Compound & Symmetry & Functional & Formation energy from the elements [eV/atom] \\
\hline
LiTlZrF6 & P312 & HSE06 hybrid DFT & -3.30 \\